Calculated properties

| crystal | symmetry | method | result |
|---|---|---|---|
| TiIrGa | #189 | DFT-r2SCAN | sunlight absorbed by an opaque piece 45 %; daylight through a 10 nm film 13 %; width of hyperbolic range 0.00 eV; mean interband ε2 from 800 to 2500 nm 16 |
| Y3RuBr3 | #11 | r2SCAN+rVV10 | sunlight absorbed by an opaque piece 69 %; daylight through a 10 nm film 44 %; width of hyperbolic range 0.27 eV; mean interband ε2 from 800 to 2500 nm 4.3 |
| BiSnSe | #8 | r2SCAN+rVV10 | sunlight absorbed by an opaque piece 42 %; daylight through a 10 nm film 16 %; width of hyperbolic range 0.00 eV; mean interband ε2 from 800 to 2500 nm 32 |
| MgFeAs | #129 | DFT-r2SCAN | sunlight absorbed by an opaque piece 58 %; daylight through a 10 nm film 27 %; width of hyperbolic range 0.00 eV; mean interband ε2 from 800 to 2500 nm 8.2 |
| Ba2V2O5 | #123 | r2SCAN+U | sunlight absorbed by an opaque piece 83 %; daylight through a 10 nm film 89 %; width of hyperbolic range 0.00 eV; mean interband ε2 from 800 to 2500 nm 4.3 |
| VAs2 | #12 | DFT-r2SCAN | sunlight absorbed by an opaque piece 49 %; daylight through a 10 nm film 16 %; width of hyperbolic range 0.00 eV; mean interband ε2 from 800 to 2500 nm 19 |
| Ba3Zn2Bi2Sb2 | #12 | r2SCAN+rVV10 | sunlight absorbed by an opaque piece 61 %; daylight through a 10 nm film 27 %; width of hyperbolic range 0.14 eV; mean interband ε2 from 800 to 2500 nm 3.2 |
| Ti2RuGa2 | #127 | DFT-r2SCAN | sunlight absorbed by an opaque piece 42 %; daylight through a 10 nm film 15 %; width of hyperbolic range 0.00 eV; mean interband ε2 from 800 to 2500 nm 38 |
| Ca3Zn2Ge3 | Cmcm | DFT-r2SCAN | sunlight absorbed by an opaque piece 49 %; daylight through a 10 nm film 17 %; width of hyperbolic range 0.00 eV; mean interband ε2 from 800 to 2500 nm 14 |
| LuAuGe | #186 | DFT-r2SCAN | sunlight absorbed by an opaque piece 49 %; daylight through a 10 nm film 14 %; width of hyperbolic range 0.00 eV; mean interband ε2 from 800 to 2500 nm 14 |
| antiperovskite Sm3TlC | - | DFT-r2SCAN | sunlight absorbed by an opaque piece 52 %; daylight through a 10 nm film 25 %; mean interband ε2 from 800 to 2500 nm 20 |
| As | #64 | r2SCAN+rVV10 | sunlight absorbed by an opaque piece 59 %; daylight through a 10 nm film 32 %; width of hyperbolic range 0.00 eV; mean interband ε2 from 800 to 2500 nm 2.5 |